Relaxed structures from a DFT study of these cases:
- P on Si's site with added H near the interface of Si4O5N2 on Si(001)
- P on Si's site near the interface of Si4O5N2 on Si(001)

They can include metastable forms and reference structures, such as a clean host or a free molecule. Learned potentials proposed many of the starting structures, and made any amorphous part.

A periodic cell (H7N22O54PSi153), relaxed in r2SCAN:
237
Lattice="11.5491 0 0 0 11.5491 0 -0.5436 -0.5228 28.8671" pbc="T T T"
O 10.899 7.285 0.165
O 0.381 11.338 0.298
O 3.293 11.31 0.318
Si 10.284 11.403 0.488
Si 9.281 3.832 0.563
O 5.144 6.012 0.59
Si 4.562 7.522 0.649
Si 4.936 11.239 0.621
Si 2.192 3.545 0.65
Si 5.195 3.273 0.822
Si 9.451 7.433 1.002
Si 2.262 7.573 1.01
Si 1.834 11.338 1.114
Si 9.523 1.769 1.789
O 5.54 8.059 1.838
Si 5.462 5.224 2.036
Si 1.78 5.511 2.018
Si 9.534 9.565 1.954
Si 5.471 1.443 2.127
Si 1.821 1.814 2.225
Si 9.359 5.501 2.226
Si 5.519 9.65 2.285
Si 1.803 9.409 2.372
Si 7.559 1.701 3.268
Si 11.314 1.84 3.371
Si 11.386 5.54 3.42
Si 7.375 5.59 3.421
Si 7.601 9.638 3.389
Si 3.636 5.543 3.501
Si 11.32 9.438 3.503
Si 3.685 1.707 3.622
Si 3.672 9.552 3.736
Si 7.47 3.634 4.738
Si 7.487 7.596 4.706
Si 7.552 -0.088 4.827
Si 11.336 3.666 4.827
Si 11.34 7.481 4.803
Si 11.324 11.444 4.751
Si 3.676 3.666 4.907
Si 3.678 7.497 4.867
Si 3.616 11.434 5.048
Si 9.397 7.521 6.138
Si 1.621 -0.114 6.215
Si 1.699 3.629 6.186
Si 5.616 3.657 6.223
Si 9.391 3.688 6.161
Si 1.716 7.512 6.179
Si 5.624 7.538 6.178
Si 5.623 11.397 6.239
Si 9.457 11.433 6.187
Si 1.7 5.565 7.516
Si 9.404 5.618 7.544
Si 1.67 9.483 7.491
Si 9.434 9.473 7.509
Si 5.615 1.747 7.599
Si 1.709 1.757 7.601
Si 9.444 1.782 7.569
Si 5.647 5.622 7.56
Si 5.605 9.44 7.577
Si 3.64 5.549 8.834
Si 3.591 9.472 8.835
Si 3.67 1.708 8.92
Si 7.53 1.756 8.948
Si 11.346 5.623 8.921
Si 7.537 9.489 8.921
Si 11.349 9.479 8.902
Si 11.358 1.77 8.957
Si 7.526 5.636 8.967
P 2.838 7.497 9.669
Si -0.171 -0.169 10.311
Si 7.534 -0.158 10.331
Si 3.679 3.649 10.265
Si -0.184 3.69 10.288
Si 7.521 3.683 10.28
Si 7.57 7.594 10.295
Si 11.349 7.583 10.276
Si 3.678 11.328 10.312
H 4.604 8.163 10.953
Si 1.764 3.647 11.633
Si 9.438 3.65 11.623
Si 5.597 3.712 11.629
Si 1.704 7.549 11.635
Si 9.468 7.618 11.641
Si 1.772 -0.175 11.69
Si 5.592 -0.153 11.694
Si 9.471 -0.151 11.692
Si 5.774 7.772 11.772
Si 9.485 5.623 12.846
Si 5.53 5.729 12.845
Si 5.575 1.786 13.025
Si 1.781 5.582 12.953
Si 1.76 1.752 13.065
Si 9.456 1.768 13.063
Si 1.882 9.455 13.068
Si 9.489 9.504 13.092
Si 5.74 9.606 13.237
Si 7.518 5.789 14.046
Si -0.199 5.448 14.242
Si 3.704 5.692 14.318
Si -0.168 1.709 14.447
Si 7.497 1.743 14.393
Si 3.688 1.825 14.446
Si -0.09 9.412 14.386
Si 3.769 9.478 14.551
Si 7.655 9.677 14.606
Si 7.347 3.876 15.297
Si -0.101 7.367 15.53
Si 7.555 7.562 15.604
Si -0.154 -0.244 15.809
Si 3.757 -0.081 15.836
Si -0.242 3.62 15.836
Si 3.628 3.823 15.754
Si 3.752 7.488 15.889
Si 7.666 0.032 16.104
Si 9.088 3.868 16.758
Si 5.642 4.457 16.81
Si 9.51 7.089 16.781
Si 1.702 6.888 16.941
Si 1.765 0.188 17.04
Si 5.8 6.811 16.956
H 1.735 1.686 17.053
Si 1.72 4.381 17.077
Si 5.605 -0.024 17.331
N 9.315 5.436 17.419
Si 9.712 -0.027 17.489
O 8.324 2.779 17.8
O 1.378 7.853 18.241
O 5.383 10.124 18.223
N 5.668 1.36 18.45
O 6.058 3.968 18.36
N 9.79 7.643 18.421
O 10.279 1.131 18.537
O 6.293 6.984 18.517
O 9.493 10.248 18.474
Si 6.92 2.615 18.625
O 1.999 3.716 18.562
Si 9.719 6.015 18.955
Si 1.861 -0.046 19.377
Si 9.401 8.944 19.428
O 11.151 5.45 19.466
N 3.577 -0.096 19.628
O 3.427 8.676 19.566
Si 4.443 9.947 19.562
Si 1.819 8.382 19.698
Si 4.556 1.329 19.811
Si 7.151 7.067 19.892
Si 10.889 1.332 20.047
N 1.066 1.495 19.97
Si 1.941 3.047 20.044
N 7.813 8.67 20.019
O 7.42 2.327 20.128
N 8.498 5.927 20.126
N 1.199 9.998 20.068
N 3.502 2.534 20.588
O 1.368 7.109 20.691
O 7.571 -0.299 20.816
Si 0.457 5.708 20.828
O 10.383 9.031 20.771
O 5.424 9.706 20.824
O 10.616 0.002 20.916
O 10.162 2.511 20.898
H 6.157 6.838 20.941
O 1.34 4.302 20.985
Si 7.029 9.746 21.078
Si 7.063 1.187 21.25
Si -0.094 10.2 21.19
N 5.383 1.162 21.364
Si 9.02 5.647 21.734
N 10.755 5.87 22.034
H 2.913 0.527 22.098
Si 3.892 1.617 22.09
O 8.63 4.157 22.227
Si 9.267 2.677 22.267
O 8.017 1.65 22.469
O 8.101 6.694 22.56
O 7.327 9.27 22.612
O 0.539 10.377 22.682
Si 7.231 7.815 23.322
O 5.641 7.431 23.365
O 10.195 2.454 23.561
O 3.952 2.052 23.661
Si 10.96 6.158 23.724
H 1.231 4.697 23.754
O 10.804 7.742 24.076
Si 1.006 10.893 24.174
H 7.071 4.375 24.329
N 0.859 5.454 24.313
O 3.222 8.088 24.334
O 2.515 -0.067 24.372
O 9.644 5.531 24.459
O 0.057 0.559 24.644
Si 4.703 7.508 24.683
Si 3.579 1.039 24.923
Si 10.484 1.672 24.944
N 7.832 7.743 24.924
N 0.875 9.486 25.134
N 7.104 4.945 25.163
Si 8.379 6.079 25.318
Si 10.902 8.754 25.346
O 4.911 0.267 25.426
O 4.594 6.02 25.361
O 9.784 9.915 25.418
Si 2.193 8.5 25.543
O 9.197 0.922 25.584
N 5.373 8.611 25.822
O 10.981 2.79 25.986
Si 1.343 5.546 25.969
Si 7.054 8.825 26.037
N 7.265 10.547 26.019
O 3.02 1.947 26.139
Si 5.725 5.137 26.158
O 1.801 7.076 26.214
Si 8.893 11.015 26.228
O 2.472 4.469 26.399
Si 5.928 -0.088 26.657
O 10.868 7.915 26.724
O 2.956 9.376 26.654
N 5.09 3.666 26.787
N 8.861 6.147 26.944
Si 3.396 3.283 27.016
N -0.002 5.256 27.014
Si 4.449 9.093 27.173
O 6.487 1.291 27.303
Si -0.401 3.616 27.356
O 6.282 6.03 27.407
Si 10.449 6.509 27.428
O 7.447 8.375 27.555
O 9.223 11.006 27.819
Si 6.075 2.749 27.92
Si 7.614 6.786 27.945
N 5.096 10.529 27.882
O 0.725 2.825 28.191
O 4.366 7.878 28.219
O 9.895 3.595 28.344
O 7.43 3.452 28.451
H 1.197 7.295 28.523
N 3.188 2.98 28.73

A periodic cell (H7N22O54PSi153), relaxed in r2SCAN:
237
Lattice="11.5491 0 0 0 11.5491 0 -0.5436 -0.5228 28.8671" pbc="T T T"
O 10.913 7.301 0.159
O 3.306 11.348 0.318
O 0.398 11.375 0.292
Si 10.303 11.438 0.49
Si 2.195 3.577 0.647
Si 9.297 3.864 0.551
O 5.151 6.042 0.587
Si 4.573 7.552 0.648
Si 4.948 11.271 0.618
Si 5.196 3.301 0.817
Si 9.469 7.462 0.997
Si 2.272 7.607 1.006
Si 1.848 11.374 1.113
Si 9.561 1.821 1.79
O 5.55 8.089 1.837
Si 9.553 9.596 1.945
Si 5.472 5.252 2.032
Si 1.792 5.545 2.014
Si 5.489 1.478 2.126
Si 1.837 1.851 2.224
Si 9.378 5.53 2.22
Si 5.535 9.682 2.279
Si 1.818 9.443 2.368
Si 7.589 1.761 3.244
Si 11.346 1.897 3.391
Si 7.39 5.625 3.41
Si 11.402 5.58 3.42
Si 7.62 9.674 3.375
Si 3.648 5.581 3.499
Si 11.336 9.477 3.499
Si 3.698 1.753 3.618
Si 3.687 9.591 3.729
Si 11.346 -0.064 4.745
Si 7.487 3.679 4.74
Si 7.499 7.629 4.695
Si 7.602 -0.028 4.78
Si 11.352 7.52 4.802
Si 3.695 3.711 4.913
Si 11.379 3.729 4.859
Si 3.697 7.537 4.863
Si 3.64 -0.071 5.034
Si 9.406 7.547 6.13
Si 1.643 -0.056 6.202
Si 5.683 -0.059 6.163
Si 9.479 -0.089 6.178
Si 1.748 3.717 6.246
Si 5.628 3.712 6.229
Si 9.412 3.716 6.16
Si 1.734 7.57 6.173
Si 5.639 7.592 6.173
Si 9.412 5.643 7.536
Si 1.682 9.542 7.468
Si 9.448 9.493 7.5
Si 5.657 9.557 7.475
Si 1.722 1.802 7.607
Si 5.625 1.789 7.586
Si 9.454 1.804 7.564
Si 1.734 5.676 7.584
Si 5.636 5.679 7.57
Si 3.664 9.664 8.697
Si 3.679 1.729 8.914
Si 7.536 1.767 8.937
Si 3.677 5.564 8.936
Si 11.343 5.63 8.928
Si 7.534 9.509 8.891
Si 11.368 9.499 8.888
Si 11.363 1.784 8.954
Si 7.531 5.631 8.951
H 3.651 8.375 9.439
Si -0.176 -0.161 10.307
Si 3.66 -0.169 10.276
Si 7.525 -0.155 10.316
Si 3.682 3.626 10.261
Si -0.177 3.69 10.3
Si 7.52 3.679 10.281
Si -0.172 7.593 10.255
Si 7.515 7.593 10.258
P 3.662 6.766 10.868
Si 1.767 3.641 11.642
Si 9.435 3.635 11.621
Si 5.6 3.674 11.635
Si 9.455 7.595 11.629
Si 1.765 -0.188 11.677
Si 5.563 -0.169 11.652
Si 9.457 -0.164 11.682
Si 1.694 7.494 11.719
Si 5.618 7.601 11.675
Si 9.487 5.597 12.854
Si 5.579 5.656 12.905
Si 5.563 1.744 13.016
Si 1.721 5.535 13.019
Si 1.742 1.734 13.062
Si 9.444 1.747 13.06
Si 1.819 9.446 13.072
Si 5.602 9.519 13.107
Si 9.448 9.48 13.073
Si 7.555 5.73 14.095
Si -0.241 5.377 14.295
Si 3.695 5.655 14.32
Si 7.48 1.699 14.385
Si 3.673 1.798 14.439
Si -0.147 9.381 14.391
Si -0.187 1.682 14.452
Si 3.713 9.441 14.541
Si 7.553 9.595 14.514
Si 7.35 3.815 15.321
Si -0.129 7.329 15.534
Si 7.537 7.527 15.608
Si -0.18 -0.275 15.807
Si 3.736 -0.112 15.825
Si 3.611 3.79 15.759
Si -0.276 3.567 15.877
Si 3.734 7.45 15.886
Si 7.618 -0.041 16.061
Si 9.07 3.821 16.794
Si 5.626 4.421 16.81
Si 9.489 7.063 16.792
Si 1.681 6.858 16.938
Si 1.744 0.152 17.032
H 1.715 1.651 17.043
Si 5.781 6.776 16.958
Si 1.702 4.348 17.078
Si 5.58 -0.06 17.326
N 9.283 5.406 17.428
Si 9.685 -0.071 17.476
O 8.307 2.738 17.84
O 1.363 7.825 18.237
O 5.354 10.089 18.218
O 6.029 3.934 18.363
N 9.779 7.61 18.432
O 10.252 1.088 18.527
N 5.652 1.318 18.456
O 6.274 6.953 18.519
O 9.472 10.21 18.469
Si 6.891 2.584 18.641
O 1.984 3.692 18.566
Si 9.696 5.983 18.963
Si 1.839 -0.075 19.37
Si 9.386 8.914 19.434
O 11.126 5.41 19.471
N 3.553 -0.128 19.631
O 3.407 8.644 19.575
Si 4.421 9.915 19.563
Si 1.798 8.353 19.696
Si 4.536 1.292 19.815
Si 7.13 7.043 19.896
Si 10.861 1.303 20.036
N 1.04 1.468 19.96
Si 1.92 3.018 20.043
N 7.794 8.647 20.019
N 8.476 5.904 20.135
N 1.176 9.97 20.063
O 7.372 2.323 20.154
N 3.482 2.504 20.584
O 1.348 7.079 20.687
O 7.55 -0.312 20.808
Si 0.438 5.678 20.827
O 10.364 9.009 20.78
O 5.408 9.682 20.821
O 10.594 -0.022 20.914
O 10.129 2.484 20.884
H 6.137 6.819 20.947
O 1.32 4.272 20.988
Si 7.014 9.731 21.072
Si -0.11 10.18 21.191
Si 7.036 1.167 21.263
N 5.355 1.126 21.375
Si 9.005 5.63 21.742
N 10.74 5.857 22.035
H 2.88 0.518 22.107
Si 3.867 1.6 22.091
O 8.616 4.14 22.234
Si 9.248 2.657 22.261
O 8 1.628 22.477
O 8.092 6.682 22.57
O 7.324 9.267 22.607
O 0.538 10.374 22.676
Si 7.229 7.815 23.322
O 5.639 7.436 23.368
O 10.191 2.446 23.548
O 3.935 2.055 23.656
H 1.245 4.726 23.741
Si 10.956 6.166 23.72
O 10.795 7.753 24.065
Si 1.01 10.896 24.166
H 7.074 4.385 24.338
N 0.862 5.475 24.305
O 3.225 8.106 24.335
O 2.519 -0.068 24.381
O 9.646 5.539 24.467
O 0.063 0.564 24.632
Si 4.704 7.527 24.687
Si 3.578 1.047 24.924
Si 10.494 1.68 24.934
N 7.834 7.757 24.924
N 0.875 9.491 25.128
N 7.105 4.962 25.167
Si 8.381 6.093 25.32
Si 10.901 8.764 25.337
O 4.919 0.287 25.421
O 4.595 6.042 25.372
O 9.787 9.928 25.422
Si 2.196 8.514 25.545
O 9.211 0.939 25.591
N 5.377 8.636 25.819
O 11.007 2.802 25.966
Si 1.349 5.562 25.961
Si 7.059 8.845 26.034
N 7.274 10.568 26.019
O 3.027 1.956 26.144
Si 5.728 5.159 26.162
O 1.813 7.088 26.217
Si 8.902 11.032 26.232
O 2.475 4.479 26.385
Si 5.937 -0.064 26.652
O 10.876 7.925 26.715
O 2.958 9.395 26.655
N 5.093 3.685 26.785
N 8.866 6.165 26.945
Si 3.4 3.3 27.01
N 0.005 5.27 27.003
Si 4.454 9.12 27.17
O 6.496 1.315 27.3
Si -0.394 3.631 27.338
O 6.288 6.05 27.411
Si 10.456 6.522 27.422
O 7.452 8.396 27.552
O 9.23 11.031 27.825
Si 6.078 2.771 27.92
Si 7.621 6.809 27.946
N 5.101 10.557 27.878
O 0.721 2.846 28.194
O 4.379 7.907 28.218
O 9.885 3.613 28.304
O 7.427 3.476 28.465
H 1.209 7.329 28.519
N 3.189 3.008 28.726

A periodic cell (H7N22O54PSi153, charge +1, net moment 1 μB), relaxed in r2SCAN:
237
Lattice="11.5491 0 0 0 11.5491 0 -0.5436 -0.5228 28.8671" pbc="T T T"
O 10.915 7.299 0.161
O 3.308 11.344 0.323
O 0.398 11.369 0.298
Si 10.304 11.434 0.488
Si 2.196 3.572 0.642
Si 9.297 3.864 0.55
O 5.152 6.039 0.589
Si 4.574 7.55 0.647
Si 4.951 11.267 0.614
Si 5.198 3.297 0.812
Si 9.469 7.46 0.993
Si 2.272 7.603 1
Si 1.849 11.37 1.113
Si 9.562 1.819 1.789
O 5.543 8.082 1.848
Si 9.554 9.592 1.946
Si 5.473 5.247 2.028
Si 1.792 5.543 2.009
Si 5.491 1.474 2.124
Si 1.838 1.847 2.223
Si 9.378 5.53 2.22
Si 5.535 9.678 2.276
Si 1.819 9.437 2.366
Si 7.591 1.757 3.241
Si 11.348 1.896 3.39
Si 7.39 5.623 3.408
Si 11.403 5.579 3.416
Si 7.619 9.67 3.374
Si 3.647 5.576 3.493
Si 11.338 9.474 3.5
Si 3.7 1.748 3.614
Si 3.688 9.588 3.728
Si 11.343 -0.066 4.743
Si 7.492 3.676 4.733
Si 7.5 7.626 4.695
Si 7.604 -0.032 4.78
Si 11.354 7.516 4.802
Si 3.697 3.707 4.908
Si 11.38 3.73 4.856
Si 3.698 7.531 4.856
Si 3.64 -0.076 5.032
Si 9.407 7.541 6.13
Si 1.643 -0.055 6.198
Si 5.682 -0.064 6.163
Si 9.478 -0.096 6.182
Si 1.752 3.713 6.24
Si 5.632 3.704 6.22
Si 9.414 3.708 6.156
Si 1.741 7.558 6.173
Si 5.634 7.578 6.17
Si 9.416 5.635 7.531
Si 1.663 9.535 7.461
Si 5.671 9.543 7.473
Si 9.448 9.483 7.504
Si 1.716 1.803 7.606
Si 5.631 1.788 7.584
Si 9.454 1.799 7.563
Si 1.732 5.667 7.591
Si 5.649 5.666 7.569
Si 3.659 9.829 8.615
Si 3.679 1.771 8.902
Si 7.538 1.76 8.938
Si 3.688 5.557 8.94
Si 11.341 5.619 8.929
Si 7.537 9.502 8.904
Si 11.365 9.495 8.901
Si 11.36 1.779 8.954
Si 7.538 5.618 8.95
H 3.589 8.465 9.542
Si -0.18 -0.161 10.311
Si 7.528 -0.158 10.319
Si 3.659 -0.114 10.292
Si 3.682 3.638 10.294
Si -0.181 3.685 10.301
Si 7.524 3.671 10.281
Si -0.169 7.578 10.255
Si 7.519 7.575 10.258
P 3.651 7.21 10.549
Si 1.756 3.62 11.65
Si 5.608 3.647 11.642
Si 9.434 3.628 11.627
Si 9.458 7.596 11.636
Si 1.757 -0.193 11.681
Si 5.57 -0.18 11.657
Si 9.455 -0.165 11.688
Si 1.698 7.476 11.738
Si 5.614 7.578 11.682
Si 9.48 5.596 12.848
Si 5.548 5.622 12.908
Si 5.563 1.725 13.034
Si 1.736 5.51 13.026
Si 1.742 1.72 13.076
Si 9.442 1.744 13.067
Si 1.822 9.443 13.084
Si 5.591 9.507 13.117
Si 9.446 9.482 13.078
Si 7.537 5.749 14.079
Si -0.241 5.398 14.288
Si 3.689 5.642 14.346
Si 7.481 1.7 14.395
Si -0.151 9.385 14.397
Si -0.189 1.68 14.457
Si 3.671 1.787 14.451
Si 7.551 9.598 14.518
Si 3.709 9.437 14.555
Si 7.331 3.828 15.309
Si -0.13 7.337 15.542
Si 7.526 7.531 15.611
Si -0.178 -0.272 15.814
Si 3.733 -0.119 15.838
Si 3.607 3.775 15.775
Si -0.274 3.576 15.867
Si 3.728 7.449 15.898
Si 7.617 -0.039 16.068
Si 9.063 3.831 16.778
Si 5.62 4.421 16.818
Si 9.483 7.064 16.796
Si 1.743 0.147 17.045
H 1.719 1.647 17.039
Si 5.776 6.776 16.968
Si 1.674 6.858 16.95
Si 1.695 4.347 17.088
Si 5.579 -0.064 17.334
N 9.283 5.406 17.425
Si 9.684 -0.072 17.485
O 8.299 2.731 17.802
O 1.359 7.831 18.24
O 5.356 10.084 18.219
N 5.649 1.32 18.448
O 6.039 3.933 18.361
N 9.773 7.61 18.429
O 10.251 1.092 18.525
O 6.278 6.951 18.52
O 9.468 10.206 18.467
Si 6.896 2.577 18.632
O 1.977 3.684 18.567
Si 9.697 5.982 18.965
Si 1.841 -0.077 19.385
Si 9.383 8.913 19.439
O 11.13 5.415 19.466
N 3.557 -0.128 19.627
O 3.408 8.642 19.569
Si 4.422 9.913 19.567
Si 1.799 8.353 19.704
Si 4.537 1.295 19.815
Si 7.13 7.039 19.904
Si 10.861 1.302 20.04
N 1.04 1.463 19.963
Si 1.918 3.014 20.05
N 7.793 8.643 20.021
O 7.393 2.308 20.135
N 8.477 5.9 20.135
N 1.179 9.968 20.07
N 3.482 2.503 20.583
O 1.352 7.076 20.686
O 7.552 -0.318 20.803
Si 0.438 5.677 20.83
O 10.366 9.005 20.778
O 5.408 9.68 20.824
O 10.589 -0.028 20.907
O 10.134 2.484 20.885
H 6.132 6.812 20.948
O 1.318 4.27 20.987
Si 7.014 9.728 21.077
Si -0.112 10.178 21.196
Si 7.045 1.163 21.256
N 5.364 1.134 21.366
Si 9.006 5.628 21.745
N 10.741 5.856 22.035
H 2.896 0.511 22.104
Si 3.876 1.6 22.092
O 8.617 4.138 22.233
Si 9.253 2.657 22.264
O 8.005 1.627 22.47
O 8.092 6.684 22.564
O 7.326 9.266 22.61
O 0.533 10.377 22.68
Si 7.23 7.813 23.325
O 5.64 7.434 23.367
O 10.194 2.444 23.55
O 3.942 2.053 23.656
H 1.241 4.717 23.746
Si 10.958 6.164 23.722
O 10.798 7.751 24.067
Si 1.01 10.896 24.171
H 7.075 4.38 24.34
N 0.863 5.47 24.306
O 3.226 8.106 24.336
O 2.52 -0.069 24.378
O 9.646 5.536 24.463
O 0.065 0.564 24.639
Si 4.705 7.524 24.686
Si 3.58 1.043 24.924
Si 10.494 1.679 24.938
N 7.836 7.752 24.926
N 0.877 9.49 25.13
N 7.106 4.958 25.168
Si 8.383 6.089 25.32
Si 10.903 8.762 25.339
O 4.92 0.283 25.422
O 4.595 6.04 25.372
O 9.789 9.926 25.424
Si 2.197 8.512 25.545
O 9.211 0.937 25.593
N 5.379 8.632 25.82
O 11.002 2.804 25.969
Si 1.351 5.561 25.961
Si 7.061 8.842 26.034
N 7.276 10.564 26.021
O 3.028 1.953 26.143
Si 5.729 5.157 26.161
O 1.813 7.087 26.218
Si 8.903 11.03 26.231
O 2.475 4.477 26.388
Si 5.94 -0.067 26.651
O 10.876 7.924 26.718
O 2.959 9.39 26.659
N 5.095 3.682 26.785
N 8.867 6.16 26.947
Si 3.402 3.297 27.007
N 0.008 5.269 27.007
Si 4.456 9.117 27.169
O 6.5 1.312 27.301
Si -0.393 3.631 27.339
O 6.288 6.046 27.413
Si 10.458 6.52 27.422
O 7.454 8.393 27.554
O 9.23 11.028 27.826
Si 6.082 2.768 27.914
Si 7.621 6.805 27.942
N 5.103 10.555 27.878
O 0.72 2.841 28.195
O 4.386 7.911 28.227
O 9.891 3.616 28.314
O 7.428 3.474 28.468
H 1.205 7.329 28.516
N 3.191 3.003 28.726

A periodic cell (H7N22O54PSi153, charge +1, net moment 1 μB), relaxed in r2SCAN:
237
Lattice="11.5491 0 0 0 11.5491 0 -0.5436 -0.5228 28.8671" pbc="T T T"
O 10.9 7.291 0.168
O 3.293 11.325 0.321
O 0.38 11.353 0.302
Si 10.285 11.418 0.487
Si 2.191 3.554 0.645
Si 9.283 3.844 0.563
O 5.143 6.022 0.589
Si 4.563 7.532 0.647
Si 4.936 11.249 0.614
Si 5.194 3.28 0.817
Si 9.451 7.444 0.997
Si 2.261 7.584 1.001
Si 1.834 11.35 1.112
Si 9.532 1.785 1.8
O 5.531 8.065 1.848
Si 9.533 9.578 1.945
Si 5.461 5.231 2.03
Si 1.778 5.523 2.009
Si 5.472 1.453 2.127
Si 1.824 1.825 2.226
Si 9.358 5.513 2.223
Si 5.517 9.661 2.278
Si 1.803 9.418 2.365
Si 7.558 1.716 3.266
Si 11.326 1.856 3.386
Si 7.372 5.601 3.414
Si 11.386 5.552 3.412
Si 7.6 9.651 3.379
Si 3.633 5.555 3.493
Si 11.319 9.454 3.494
Si 3.686 1.721 3.621
Si 3.671 9.566 3.729
Si 7.471 3.65 4.736
Si 7.484 7.609 4.693
Si 7.556 -0.076 4.82
Si 11.346 3.692 4.836
Si 11.327 7.495 4.788
Si 11.331 11.45 4.758
Si 3.681 3.683 4.904
Si 3.678 7.51 4.856
Si 3.622 11.445 5.044
Si 9.388 7.532 6.128
Si 1.635 -0.098 6.221
Si 9.456 -0.106 6.183
Si 1.715 3.654 6.201
Si 5.616 3.671 6.223
Si 9.392 3.696 6.156
Si 1.708 7.529 6.153
Si 5.621 7.553 6.166
Si 5.628 11.414 6.232
Si 1.675 5.606 7.517
Si 9.389 5.627 7.529
Si 1.642 9.484 7.48
Si 9.417 9.48 7.498
Si 1.708 1.774 7.608
Si 5.618 1.761 7.596
Si 9.442 1.791 7.565
Si 5.638 5.644 7.555
Si 5.602 9.452 7.562
Si 3.623 5.575 8.834
Si 3.573 9.514 8.806
Si 3.672 1.734 8.915
Si 7.531 1.76 8.944
Si 11.324 5.62 8.915
Si 7.526 9.497 8.922
Si 11.328 9.498 8.894
Si 11.353 1.779 8.954
Si 7.52 5.631 8.963
P 3.27 7.551 9.962
Si 11.355 7.588 10.242
Si -0.178 -0.157 10.311
Si 7.532 -0.153 10.329
Si -0.185 3.693 10.292
Si 3.673 3.668 10.276
Si 7.524 3.681 10.279
Si 7.614 7.589 10.282
Si 3.661 11.355 10.309
H 4.608 7.82 10.879
Si 1.759 3.649 11.637
Si 9.437 3.648 11.626
Si 5.603 3.696 11.628
Si 1.692 7.555 11.633
Si 1.76 -0.163 11.69
Si 5.584 -0.159 11.678
Si 9.465 -0.147 11.693
Si 9.505 7.617 11.653
Si 5.906 7.702 11.856
Si 9.498 5.618 12.85
Si 5.553 5.677 12.89
Si 5.569 1.772 13.027
Si 1.784 5.58 12.954
Si 1.755 1.757 13.073
Si 9.455 1.768 13.066
Si 1.863 9.468 13.066
Si 9.487 9.51 13.094
Si 5.708 9.598 13.219
Si 7.548 5.787 14.074
Si -0.191 5.45 14.252
Si 3.702 5.693 14.329
Si 7.495 1.734 14.392
Si 3.685 1.822 14.45
Si -0.101 9.415 14.397
Si -0.171 1.71 14.453
Si 3.752 9.469 14.552
Si 7.638 9.671 14.593
Si 7.354 3.864 15.306
Si -0.103 7.368 15.538
Si 7.553 7.567 15.615
Si -0.153 -0.24 15.815
Si 3.754 -0.086 15.837
Si -0.239 3.62 15.844
Si 3.625 3.819 15.76
Si 3.749 7.486 15.898
Si 7.661 0.025 16.102
Si 9.091 3.864 16.77
Si 5.643 4.455 16.811
Si 9.509 7.091 16.792
Si 1.766 0.183 17.048
H 1.742 1.682 17.046
Si 5.8 6.809 16.964
Si 1.697 6.888 16.952
Si 1.72 4.381 17.087
Si 5.603 -0.029 17.336
N 9.312 5.435 17.421
Si 9.711 -0.031 17.495
O 8.323 2.773 17.801
O 1.375 7.857 18.242
O 5.378 10.117 18.218
N 5.666 1.355 18.448
O 6.058 3.963 18.355
N 9.792 7.641 18.426
O 10.279 1.13 18.534
O 6.293 6.98 18.519
O 9.49 10.241 18.47
Si 6.918 2.61 18.629
O 2 3.711 18.564
Si 9.718 6.012 18.962
Si 1.861 -0.048 19.387
Si 9.399 8.943 19.435
O 11.151 5.447 19.466
N 3.577 -0.098 19.625
O 3.425 8.672 19.564
Si 4.441 9.942 19.564
Si 1.817 8.381 19.705
Si 4.556 1.326 19.815
Si 7.149 7.065 19.901
Si 10.887 1.332 20.049
N 1.064 1.492 19.97
Si 1.941 3.044 20.05
N 7.81 8.668 20.02
O 7.417 2.327 20.13
N 8.495 5.925 20.129
N 1.198 9.997 20.073
N 3.502 2.531 20.588
O 1.367 7.106 20.69
O 7.57 -0.299 20.811
Si 0.456 5.705 20.832
O 10.382 9.03 20.774
O 5.424 9.704 20.822
O 10.611 0 20.912
O 10.159 2.512 20.895
H 6.15 6.836 20.944
O 1.338 4.3 20.985
Si 7.029 9.747 21.08
Si -0.096 10.201 21.196
Si 7.063 1.185 21.254
N 5.383 1.16 21.365
Si 9.019 5.646 21.74
N 10.754 5.871 22.035
H 2.916 0.526 22.099
Si 3.893 1.617 22.094
O 8.628 4.156 22.228
Si 9.268 2.677 22.268
O 8.02 1.648 22.47
O 8.099 6.697 22.559
O 7.329 9.274 22.613
O 0.537 10.384 22.685
Si 7.231 7.819 23.324
O 5.641 7.436 23.366
O 10.201 2.457 23.558
O 3.952 2.057 23.662
Si 10.961 6.163 23.726
H 1.229 4.699 23.758
O 10.803 7.747 24.078
Si 1.007 10.899 24.178
H 7.072 4.378 24.333
N 0.86 5.46 24.315
O 3.222 8.097 24.336
O 2.517 -0.064 24.374
O 9.643 5.535 24.459
O 0.06 0.565 24.649
Si 4.703 7.516 24.683
Si 3.58 1.043 24.924
Si 10.486 1.678 24.943
N 7.834 7.748 24.926
N 0.875 9.491 25.136
N 7.104 4.951 25.165
Si 8.38 6.084 25.319
Si 10.902 8.76 25.348
O 4.913 0.275 25.426
O 4.593 6.029 25.365
O 9.785 9.922 25.425
Si 2.193 8.506 25.544
O 9.198 0.931 25.584
N 5.375 8.619 25.822
O 10.981 2.799 25.985
Si 1.344 5.553 25.969
Si 7.056 8.833 26.036
N 7.268 10.555 26.021
O 3.022 1.951 26.142
Si 5.725 5.146 26.158
O 1.803 7.082 26.218
Si 8.894 11.025 26.228
O 2.472 4.475 26.401
Si 5.931 -0.079 26.654
O 10.869 7.922 26.728
O 2.956 9.381 26.66
N 5.09 3.673 26.788
N 8.863 6.152 26.946
Si 3.397 3.289 27.012
N 0.001 5.262 27.017
Si 4.452 9.102 27.17
O 6.491 1.298 27.305
Si -0.402 3.624 27.354
O 6.281 6.036 27.411
Si 10.45 6.515 27.427
O 7.448 8.383 27.556
O 9.22 11.026 27.823
Si 6.076 2.756 27.916
Si 7.614 6.794 27.941
N 5.096 10.54 27.882
O 0.72 2.828 28.193
O 4.376 7.894 28.226
O 9.896 3.602 28.347
O 7.428 3.458 28.461
H 1.194 7.312 28.517
N 3.187 2.987 28.73
